Computed values

O on N's site beside O on N's site in free-standing monolayer h-BN | dielectric-dependent range-separated hybrid r2SCAN | most positive thermodynamically stable charge: 2 e | minimum stable charge state: -1 e